First-principles data

Formula, System, Functional, Mean density of states in a window of roughly ±0.4 eV centred on E_F [states/eV per atom]
hexagonal hafnium diboride, "substitutional tungsten impurity at the hafnium site, 1/8 substitution", HSE06 hybrid DFT, 0.130